Simulation summary

compound & case & theory & remark & result \\
\hline
AlCl3 on Al/Ni-terminated NiAl(110) & - & r2SCAN+rVV10//rev-vdW-DF2 & the same calculation in rev-vdW-DF2 missed its lab check & adsorption energy (negative if bound) -1.83 eV; formation energy (against Al(s), HCl(g) and H2(g)) -4.95 eV \\
WCl5 adsorbed on amorphous SiO2 with 4.1 Si-CH3 per nm² & coverage 0.69 per nm², intact & rev-vdW-DF2//r2SCAN+rVV10 & not checked against measurements; one small patch, and a learned potential made the glass & adsorption energy (negative if bound) -0.45 eV \\
I(ads) on Ru(0001) & - & optB88-vdW//rev-vdW-DF2 & the same calculation in rev-vdW-DF2 missed its lab check & adsorption energy (negative if bound) -3.61 eV; formation energy (against HI(g) and H2(g)) -2.53 eV \\
Cl2 adsorbed on amorphous HfO2 with 6.7 OH per nm² & coverage 0.84 per nm², intact & rev-vdW-DF2//r2SCAN+rVV10 & not checked against measurements; one small patch, and a learned potential made the glass & adsorption energy (negative if bound) -0.62 eV \\
Si(100)-(2×1) surface bearing one OH and one H per Si–Si dimer (all OH on the same side of the row) plus adsorbed atomic chlorine & coverage 0.85 per nm² & RPBE-D3//r2SCAN+rVV10 & not checked against measurements; a bond of the surface opens & adsorption energy (negative if bound) -2.04 eV; adsorption energy (against half a free Cl2 molecule) -0.74 eV \\
AlMe3 adsorbed on amorphous Al2O3 with 7.2 OH per nm² & coverage 0.90 per nm², intact & RPA@PBEsol//r2SCAN+rVV10 & not checked against measurements; one small patch, and a learned potential made the glass; counts from the monomer, though the vapour can be largely dimers; the surface is metastable, as it has a lower form; at best metastable, as a reacted form is lower in r2SCAN+rVV10; a bond of the surface opens & adsorption energy (negative if bound) -1.61 eV \\
hexafluoroacetylacetone (enol) adsorbed on bare cubic TaN(100), distorted & coverage 0.65 per nm², intact & vdW-DF2 & the same calculation in r2SCAN+rVV10 missed its lab check; the thin slab distorts; the surface is metastable, as it has a lower form & adsorption energy (negative if bound) -3.21 eV \\
atomic I adsorbed on Al-terminated θ-CuAl2(001) precovered with 10.9 Al per nm² & 1.46 nm² cell & r2SCAN+rVV10//rev-vdW-DF2 & the same calculation in rev-vdW-DF2 missed its lab check on clean surfaces & adsorption energy (negative if bound) -3.14 eV; change in adsorption energy from the clean surface (positive if weaker) -0.16 eV \\
acetone adsorbed on bare Cu(111) & coverage 1.14 per nm², intact & r2SCAN+rVV10 & this method missed its lab check & adsorption energy (negative if bound) -0.62 eV \\
RuO$_4$ adsorption complex on clean Ir(111) & coverage 0.98 per nm², intact & r2SCAN+rVV10 & this method missed its lab check; at best metastable, as a reacted form is lower in r2SCAN+rVV10 & adsorption energy (negative if bound) -3.40 eV \\
BI$_3$ on Mo(321) & - & r2SCAN+rVV10//rev-vdW-DF2 & the same calculation in rev-vdW-DF2 missed its lab check; an adsorbate has partly split; some starts fell apart, so it may be short-lived & adsorption energy (negative if bound) -2.68 eV; formation energy (against HI(g), BH3(g) and H2(g)) -4.36 eV \\
SiClI$_3$ adsorbed at the Ru/Si-terminated (110) face of CsCl-type RuSi & - & optB88-vdW//rev-vdW-DF2 & the same calculation in rev-vdW-DF2 missed its lab check; some starts fell apart, so it may be short-lived & adsorption energy (negative if bound) -1.24 eV; formation energy (against HCl(g), SiH4(g), HI(g) and H2(g)) -4.07 eV \\
SiH2(NEt2)2 adsorbed on 4H-SiC(0001), with one OH on each top Si atom & coverage 0.56 per nm², intact & rev-vdW-DF2//r2SCAN+rVV10 & not checked against measurements; an idealized termination & adsorption energy (negative if bound) -0.55 eV \\
NH adsorbed at the hydroxylated (001) surface of anatase TiO$_2$, with a terminal OH density of 4.7 nm⁻² & coverage 0.78 per nm², intact & ωB97M-V//r2SCAN+rVV10 & not checked against measurements; the real surface's reconstruction is left out; at best metastable, as a reacted form is lower in r2SCAN+rVV10 & adsorption energy (negative if bound) -1.57 eV \\
HfCl$_4$ on GaN(0001) carrying Cl at a 3:4 ratio to the top Ga atoms & coverage 0.95 per nm², intact & rev-vdW-DF2//r2SCAN+rVV10 & not checked against measurements; the slab has an unscreened polarization field; a bond of the surface opens & adsorption energy (negative if bound) -0.17 eV \\
tBuCOOH adsorbed on TiN(111), with a full layer of O in the places of the next N & coverage 1.08 per nm², intact & r2SCAN+rVV10 & not checked against measurements; an idealized termination; at best metastable, as a reacted form is lower in r2SCAN+rVV10; a bond of the surface opens & adsorption energy (negative if bound) -0.95 eV \\
HfCp2Me2 adsorbed on hydroxylated monoclinic ZrO2(-111), with 4.5 bridging OH per nm² & coverage 0.75 per nm², intact & RPBE-D3//r2SCAN+rVV10 & not checked against measurements; a bond of the surface opens & adsorption energy (negative if bound) -1.08 eV \\
HfCl4 adsorbed on bare Cu2O(111) & coverage 0.81 per nm², intact & r2SCAN+rVV10 & not checked against measurements; partly dissociated, with a bond stretched by over 18%; the gap nearly closes, so it's sensitive to the cell and method; a bond of the surface opens & adsorption energy (negative if bound) -3.86 eV \\
Si$_3$H$_8$ on Ni-terminated δ-Ni$_2$Si(100), axes b < a < c & - & optB88-vdW//rev-vdW-DF2 & the same calculation in rev-vdW-DF2 missed its lab check; an adsorbate has partly split & adsorption energy (negative if bound) -3.22 eV; formation energy (against SiH4(g) and H2(g)) -3.02 eV \\
GaCl3 adsorbed on Si0.5Ge0.5(100)-(2×1), with one H on each dimer atom & coverage 0.82 per nm², intact & HSE06-D3//r2SCAN+rVV10 & not checked against measurements; one random arrangement of the alloy; counts from the monomer, though the vapour can be largely dimers; at best metastable, as a reacted form is lower in r2SCAN+rVV10 & adsorption energy (negative if bound) -0.91 eV \\
SiHF$_3$ on the Si/Ti-terminated C54 TiSi$_2$(131) surface (a < b < c setting) & - & r2SCAN+rVV10//rev-vdW-DF2 & the same calculation in rev-vdW-DF2 missed its lab check; some starts fell apart, so it may be short-lived & adsorption energy (negative if bound) -1.36 eV; formation energy (against HF(g), SiH4(g) and H2(g)) -5.52 eV \\
ZrCp(NMe2)3 adsorbed on bare amorphous InGaZnO4 & coverage 0.86 per nm², intact & ωB97M-V//r2SCAN+rVV10 & not checked against measurements; one small patch, and a learned potential made the glass; at best metastable, as a reacted form is lower in r2SCAN+rVV10 & adsorption energy (negative if bound) -3.81 eV \\